Computed values

Q: What does LDA give for Ga2SeS (space group P-6m2)?
A: The volume is 22.2 Å³ per atom.

Task: estimate the optB88-vdW result for MoHf2SnS8 (space group No. 156).
Answer: volume 21.6 Å³ per atom